Calculated properties

Q: What does GGA-PBEsol give for InNiSn in F-43m?
A: The C44 is 40.35 GPa, the νH is 0.299, the longitudinal wave velocity of the polycrystalline aggregate is 4.252 km/s, the speed of sound (shear waves, polycrystal) is 2.278 km/s and the ΘD (elastic) is 282.4 K.

Q: What does PET-OMAD-S (machine-learned potential) give for CsCl-type ruthenium monosilicide (shear strain of +1.12% between the [110] and [001] directions)?
A: The lowest zone-center optical phonon frequency (negative if imaginary) is 227.5 1/cm.